Calculated properties

NiSi [Pnma], V on Si's site / RPBE on r²SCAN geometries (remark: not checked against measurements) / V impurity formation energy, referenced to bulk V and bulk Si: 1.58 eV
zircon-type ZrSiO4, fluorine-lanthanum pair (FO–LaZr), most stable geometry for each charge state / HSE06 (remark: not checked against measurements) / trap level E_t − E_v (1+/0): 0.26 eV / pressure dependence of the (+1/0) level above E_V, d(E_T − E_V)/dP: -6 meV/GPa / linear pressure coefficient of E_CBM − ε(+1/0): 34 meV/GPa
zinc-blende indium phosphide [F-43m, #216], silicon-hydrogen pair (Si_In–H_i), charge +1, spin 1/2, about C3v symmetry, nucleus: In with 4 P at 2.55 to 2.56 Å, 6.23 Å from the atom with the most spin, mean of 3 alike / HSE06 (remark: this charge is never the stable one; the isotropic part lacks core polarization) / A_iso(¹¹⁵In): 27.8 MHz / ¹¹⁵In dipolar hyperfine coupling T (A∥ = A_iso + 2T): 1.98 MHz
indium zinc oxide (amorphous, 1 In per 1 Zn), Zn atom (bonded to 4 O; 2.49 Å from the defect) at interstitial H (charge +1; as a hydroxyl; nearest metals Zn at 2.5 Å, Zn at 2.5 Å, In at 2.7 Å, In at 3.0 Å and In at 3.0 Å) / r2SCAN (remark: not checked against measurements; a learned potential made the glass; without the cell's charged background, about 0.2 eV higher per unit of positive charge; with the core hole its sign may differ) / Zn 1s BE shift (initial state only) vs. mean Zn BE of the defect-free film: 0.07 eV / initial-state ΔBE(Zn 1s) vs. the same atom without the defect: 0.31 eV
α-quartz GeO2 [P3121], Al on Ge's site next to N on O's site, charge 0, spin 1, about C1 symmetry, nucleus: Al with 3 O at 1.70 to 1.71 Å and 1 N at 1.97 Å, part of the defect, 1.97 Å from the atom with the most spin / PBEsol on HSE06 geometries / e²qQ/h of ²⁷Al: 16.3 MHz / Voronoi spin population of the atom: -0.002 electrons
interfacial Sc in the Cu(111)/Si3N4(0001) coincidence interface (beta polymorph of Si3N4), 1 solute per 0.50 nm², 9:1 surface unit cell match, twist angle 0°, Si3N4 strain -0.3% and -0.3% / RPBE (remark: the same calculation in r2SCAN missed its lab check; an idealized interface, with no sites tried inside the Si3N4; the conductor would break within itself first; the fracture surfaces are metastable; includes a transfer of charge that parted faces wouldn't have) / Rice-Wang change in work of separation per solute atom, solute on the Si3N4 fracture surface (negative if embrittling): -0.55 eV
bixbyite indium oxide [Ia-3, #206], magnesium substitutional on indium (MgIn), indium site having 6 oxygen neighbours, mean distance 2.19 Å, excess of spin-up over spin-down worth 1 μB at charge 0 and 0 μB at charge -1, charge -1 relaxed to a metastable form / DD-r²SCAN (remark: the same atoms are lower as another defect) / total mass-weighted distortion ΔQ (0/-1): 3.04 amu^½ Å / largest atomic displacement between the 0 and -1 charge states: 0.29 Å
reaction H2* → 2 H* on Al-terminated RuAl(100) precovered with 20.5 H per nm², simulation cell of 1.07 nm² in the surface plane / optB88-vdW//rev-vdW-DF2 (remark: not checked against measurements) / energy of reaction with all species adsorbed separately: 0.08 eV
slab model of the orthorhombic Pca21 Hf0.5Zr0.5O2 (101) surface (free-standing, 12 cation layers), polar axis along c, alternating Hf and Zr planes, 3 H2O adsorbed on each surface and 1 H⁺ transferred from the positive to the negative surface per 37 Å² cell / PBEsol on r²SCAN+rVV10 geometries (remark: not checked against measurements; the bare film is only metastable) / H2O uptake energy per cell with respect to the clean slab (negative values favor uptake): -9.808 eV
an extra W atom in fluorosilicate glass (SiOF) with 7% F, charge +3, Fermi level at mid-gap, mean over cells' lowest sites / HSE06 on r²SCAN geometries (remark: not checked against measurements; the glass is a bond-switching model) / solution energy relative to an isolated W atom: 1.50 eV
Ge(100)-(2×1) with every dimer capped by one OH and one H, the OH groups aligned on one side of the row, I atom (in HISi; bonded to Si) of reacted SiH2I2 (split into H3IO2Si (with H2O2 from the slab, with no bond to the surface), H (on Ge) and I (on Ge)), θ = 0.78 nm⁻² / PBEsol ΔSCF on r²SCAN+rVV10 geometries (remark: not checked against measurements; other products may be lower) / E_B(I 3d5/2) − E_B(I 3d5/2, I bonded to Si in SiH2I2 gas): -1.82 eV
cubic yttrium oxide [Ia-3, #206], aluminum-vacancy pair (AlY–VO), charge -1, spin 1/2, on the Y site with 6 O at a mean 2.28 Å, about C1 symmetry, nucleus: Y with 5 O at 2.24 to 2.36 Å, with the most spin / PBEsol on HSE06 geometries (remark: hardly checked against measurements for such a metal; the orbital term is left out, and may be large; the isotropic part lacks core polarization) / ⁸⁹Y Fermi contact coupling a_iso: -13.8 MHz / anisotropic ⁸⁹Y hyperfine parameter b (A∥ = a + 2b): -3.98 MHz
loss of one H atom from adsorbed CH3OH to the Mo(110) surface, leaving CH2OH* and H*, at an oxygen precoverage of 10.7 atoms per nm², simulation cell of 1.12 nm² in the surface plane / harmonic transition-state theory on optB88-vdW//rev-vdW-DF2 (remark: the same calculation in rev-vdW-DF2 missed its lab check on clean surfaces' barriers; the layer rearranges into a lower form than its reference; the layer has a lower arrangement that the search missed) / log10 of the backward rate constant in site⁻¹ s⁻¹ at 300 °C and unit coverages: 4.1
an adlayer of TiCp on Si/Ti-terminated C54-TiSi2(131) (axes a < b < c), 1.84 nm² cell / rev-vdW-DF2 / work function at a coverage of 2.2 per nm²: 3.68 eV / mean Bader charge per adsorbate at 2.2 per nm²: 0.51 e / work function at a coverage of 2.7 per nm²: 3.54 eV / mean Bader charge per adsorbate at 2.7 per nm²: 0.45 e / work function at a coverage of 3.3 per nm²: 3.71 eV / mean Bader charge per adsorbate at 3.3 per nm²: 0.48 e
Zn3MgSe4 [P-43m, #215], rhodium substitutional on magnesium (RhMg), atomically ordered alloy, each species in equilibrium with its pure elemental phase / rev-vdW-DF2 with HSE06 band edges (remark: not checked against measurements) / formation energy with the Fermi level at midgap: 3.82 eV / favoured charge state with the Fermi energy at the middle of the band gap: 0.00 e
unmodified ZrN (100) surface, ordered monolayer of the thiol C8H18S (R-SH → RS* + ½ H2, R = octyl), molecular coverage 3.18 nm⁻², 1 per periodic cell / BEEF-vdW on rev-vdW-DF2 geometries (remark: this kind of calculation missed its lab check; such changes were mostly too negative) / coating-induced work function change: 0.92 eV
Si (Fd-3m) with S on 3.12% of the Si sites (1.5×10²¹ cm⁻³), periodic array of neutral dopants, at the undoped r2SCAN lattice, no spin-orbit coupling / LAK on r²SCAN geometries (remark: not checked against measurements; its carriers are neither clearly free nor bound) / host-core-aligned shift of the valence band maximum (VBM) with doping: -0.186 eV / retained spectral weight at the valence band maximum (VBM): 92 % / percentage contribution of sulfur to the valence band maximum (VBM): 2.9 %
substitutional fluorine impurity (F_O) in amorphous In-Ga-Zn-O of composition In:Ga:Zn = 2:3:1, O site, pre-defect nearest-neighbor distances 1.88 Å (Ga), 2.02 Å (Ga), 2.12 Å (Zn), 2.22 Å (In) / r2SCAN (remark: a learned potential made the glass; not checked against measurements; one site in one model; one of its charges may have a lower form; includes a lasting rearrangement of the glass; in a larger cell the conduction band may take its electrons) / trap depth E_c − E_t (1+/1-): -1.20 eV
hexagonal lanthanum oxide, vanadium substitutional on lanthanum, net magnetization 3 μB (q = -1), 4 μB (q = -2), metastable geometry for q = -1 / HISS (remark: it has rearranged away from the named sites; such values missed their lab check) / vertical photoionization energy for electron emission from charge state -2: 1.75 eV
Ir(hfac)(CO)* → Ir(CO)* + hfac* on the Ir(100) surface, hfac: hexafluoroacetylacetonate / harmonic transition-state theory on optB88-vdW//rev-vdW-DF2 (remark: the same calculation in rev-vdW-DF2 missed its lab check on barriers; the barrier may be too low, as DFT didn't follow the whole path) / log10 of the backward rate constant in site⁻¹ s⁻¹ at 300 °C and unit coverages: 5.9
α-Al2O3 [R-3c], F on O's site next to La on Al's site, charge 0, spin 1/2, about C1 symmetry, nucleus: O with 4 Al at 1.87 to 2.01 Å, 2.01 Å from the atom with the most spin / PBEsol on HSE06 geometries (remark: this charge is never the stable one) / isotropic ¹⁷O hyperfine constant A_iso: -49.3 MHz / ¹⁷O anisotropic HFCC A_aniso (A∥ = A_iso + 2A_aniso): -4.11 MHz / nuclear quadrupole coupling constant of ¹⁷O: 2.17 MHz / Voronoi spin population of the atom: 0.033 electrons
the gas-phase abstraction TiCl4 + GeH3 → TiCl3 + GeH3Cl / r²SCAN-D4//ωB97X-D3(BJ) (remark: the same calculation in ωB97M-V missed its lab check on transition metals' reaction enthalpies) / ΔH_r(T = 298 K): -1.2 kJ/mol
a 3-atom W cluster on bare α-MoO3(010), lowest form found, unreacted with the surface / r²SCAN+rVV10 (remark: this method missed its lab check; an atom lies within the surface; may include a change of the surface itself; includes a change of depth between the clusters; rests on an intact structure that is metastable against reacting with the surface) / E_(N−1) + E_1 − E_N (adsorbed clusters and isolated adatom): -0.47 eV
amorphous In-Ga-Zn oxide (In:Ga:Zn = 2:1:3), O atom (bonded to 3 In and 1 Ga; to 3 In without the defect; 3.01 Å from the defect) at interstitial H (charge -1; as H on metal; nearest metals Zn at 1.6 Å, In at 1.9 Å, In at 3.1 Å, In at 3.3 Å and Zn at 3.5 Å) / r2SCAN (remark: such values missed their lab check; a learned potential made the glass; usually not the lowest form at this charge) / ¹⁷O quadrupolar coupling constant C_Q: -1.89 MHz / asymmetry parameter η of the electric field gradient tensor: 0.18